RPBE run on Pd at the Σ13 (431)[1̄11] symmetric tilt grain boundary in bcc Mo, one solute atom per 1.01 nm² (remark: only its sign in r2SCAN was checked against measurements) finished: Rice-Wang change in the work of separation per solute atom (negative if embrittling) (solute left where the cleavage finds it) = -0.91 eV
r2SCAN+rVV10 run on clean (110) face of GaAs, reaction SiH4(g) → SiH3* + H* (dissociative adsorption; SiH3 goes to the As atom and H to the Ga atom) at two top atoms that face each other across a trough (bare Ga and bare As), 1.35 nm² cell finished: zero-point correction to the activation barrier (from the adsorbed state) = -0.01 eV, zero-point correction to the transition-state energy (relative to the separated reactants) = 0.03 eV, zero-point correction to the adsorption energy before reaction = 0.04 eV, zero-point correction to the reaction energy (from the separated reactants to the product) = 0.03 eV
HSE06 on r2SCAN+rVV10 geometries run on layered La-doped Pca2₁ HfO₂, La on 6.25% of cation sites filling adjacent cation planes ⊥ b in turn, with compensating vacancies on 1.56% of O sites, stress-free, Hf30La2O63 cell, uniform polarization reversal with oxygen crossing the cation planes, through Pbcm finished: theoretical band gap (at the transition state) = 4.82 eV
PBEsol run on OH-terminated 4H-SiC(0001) (one OH per surface Si atom), band of the O-H stretch of weakly hydrogen-bonded OH bonded to Si (6 modes per cell) at the reacting site after the step O-H* + MoO2Cl2 → O-MoO2Cl* + HCl, 1.0 nm² cell (remark: an idealized termination; the product may have lower forms) finished: harmonic wavenumber (intensity-weighted mean) = 3483 cm-1
HSE06 run on rutile MgF2 (P42/mnm), Au on Mg's site finished: distance from the Au atom to its nearest neighbour, F (charge +2) = 1.92 Å, displacement of the Au atom from the lattice site (charge +2) = 0.00 Å, distance from the Au atom to its nearest neighbour, F (charge +1) = 2.07 Å, displacement of the Au atom from the lattice site (charge +1) = 0.01 Å, distance from the Au atom to its nearest neighbour, F (charge 0) = 2.08 Å, displacement of the Au atom from the lattice site (charge 0) = 0.00 Å
r2SCAN molecular dynamics run on (1̄11)-oriented hydroxylated monoclinic HfO₂ with 2.3 terminal and 2.3 bridging OH per nm², after 3.1 per nm² of its OH were swapped for Cl, one impact of a neutral 25 eV Ar atom, incident along the normal, on a line that passes 0.33 Å from Hf 1.4 Å below the top and 1.66 Å from O 0.9 Å below the top, slab at 0 K (remark: one trajectory, not a mean) finished: greatest recoil energy of any of the slab's Hf atoms = 9.77 eV, greatest recoil energy of any of the slab's H atoms = 0.07 eV, greatest recoil energy of any of the slab's Cl atoms = 0.19 eV
r²SCAN run on Al₃Ni (Pnma), cementite-type structure, axes c < a < b, in tension along [010], other stresses relaxed finished: transverse strain (perpendicular to the load and to [100], at 1% tensile strain) = -0.2 %, transverse strain (perpendicular to the load and to [100], at 2.5% tensile strain) = -0.4 %, transverse strain (perpendicular to the load and to [100], at 5% tensile strain) = -0.5 %, transverse strain (perpendicular to the load and to [100], at 7.5% tensile strain) = -0.2 %, transverse strain (perpendicular to the load and to [100], at 10% tensile strain) = 0.3 %
HISS run on cubic In₂O₃, vacancy-Mo pair (V_In–Mo_In), on the In site with 6 O neighbours at a mean 2.18 Å and the In site with 6 O neighbours at a mean 2.19 Å, net spin 1 μB at charge +1 and 0 μB at charge 0 (remark: one charge is never the lowest (negative U); such values missed their lab check) finished: vertical emission energy if radiative (electron capture at charge +1) = 0.65 eV, vertical photoionization energy (electron release from charge 0) = 3.23 eV
r2SCAN+rVV10 run on B1-phase GaN with Zn occupying 8.33% and Ge occupying 8.33% of cation sites, stress-free, one quasi-random Ga40Zn4Ge4N48 cell (remark: this method missed its lab check) finished: energy relative to the wurtzite phase = 834.5 meV per formula unit
RPBE ΔSCF on r2SCAN+rVV10 geometries run on bare (110)-oriented tungsten surface, surface W atom (bonded to 10 W, and to O of the adsorbate; 0.1 Å above the adsorbate-free surface's top heavy atom) beside intact adsorbed H2O, coverage 0.88 per nm² (remark: its lab check passed, but had no case like this) finished: core-level W 4f7/2 binding energy (from the Fermi level, calibrated to one measured line) = 31.39 eV, core-level W 4f7/2 binding-energy shift (relative to the substrate's own line) = 0.00 eV
r2SCAN on HSE06 geometries run on β-Ga₂O₃, Li-C pair (Liᵢ–C_O), charge 0, spin 1/2, on the O site with 4 Ga at a mean 2.01 Å, about C1 symmetry, nucleus: O with 4 Ga at 1.87 to 2.12 Å, 3.09 Å from the atom with the most spin (remark: this charge is never the stable one; in a test radical the isotropic part was over 25% off the all-electron value) finished: isotropic ¹⁷O hyperfine coupling a = -19.3 MHz, axial ¹⁷O hyperfine coupling b (A∥ = a + 2b) = -6.92 MHz
HSE06-D3(BJ)//r2SCAN+rVV10 run on amorphous Si₂N₂O with NH₂, OH and NH surface densities of 1.7, 3.4 and 3.4 nm⁻², respectively, etch step (*NH)(*O)Si(OH)2 + H2O(g) → (*O)Si(OH)3 + *NH2 (H2O breaking the Si-N back bond, with a neighbouring group of the surface as the proton's relay; once the site has reacted with 1 H2O), at the Si that starts bonded to O at 1.62, O at 1.63, O at 1.66 and N at 1.71 Å, whose 1.71 Å bond breaks, 1.18 nm² cell (remark: one patch of a glass that a learned potential made; one site of one small amorphous model; the surface is metastable, as it has a lower form) finished: theoretical gap of the thin slab with its surface states (before the step) = 5.05 eV, highest occupied level of the slab (before the step, relative to vacuum) = -5.99 eV, lowest unoccupied level of the slab (before the step, relative to vacuum) = -0.93 eV
r²SCAN run on Pt substituting for Si near the interface between SiO₂ and Si(001), 3.6 Å into the Si from interface 1 (remark: one site in one model; one charge is only metastable) finished: transition level above valence band of Si (+2/+1) = -0.30 eV, transition level above valence band of Si (+1/0) = -0.13 eV, transition level above valence band of Si (-1/-2) = 1.05 eV
rev-vdW-DF2//r2SCAN+rVV10 run on low-cristobalite SiO₂(101) surface with 4.9 Cl per 100 Å², etch step (*O)3SiCl + HF(g) + H2O(g) → (*O)2SiClF + *OH + H2O(g) (HF breaking the Si-O back bond, with H2O as the proton's relay), 1.63 nm² cell (remark: not checked against measurements; the product is barely a minimum) finished: reaction energy (from the separated reactants to the adsorbed products, before desorption) = 0.29 eV
r2SCAN + harmonic transition-state theory run on a Si dangling bond (backed by two Si and one O) near the interface of Al2O3 on Si(001), 0.6 Å into the Si from interface 2, the lower (001) face of Si against Al2O3, total charge 0, reaction: Si• + HCl → Si-Cl + H (remark: one path at one site in one model; the released atom ends up bonded, not free; an end point may not be fully relaxed; more than one step, with one saddle converged; the path dips below its end; only H's modes are counted; no tunnelling; not checked against measurements) finished: kinetic isotope effect on the reverse rate, hydrogen over deuterium (at 125 °C) = 1.2, kinetic isotope effect on the reverse rate, hydrogen over deuterium (at 400 °C) = 1.3
HSE06 run on interstitial O near the interface of amorphous HfO2 on amorphous In2O3, 1.0 Å into the amorphous In2O3 from interface 1, bonded to 1 Hf + 2 In at charge +2, bonded to 2 Hf + 2 In at charge -2 (remark: one site in one model; this method missed its lab check) finished: isotropic O-17 hyperfine coupling of the atom with the most spin (charge state +1) = -61.4 MHz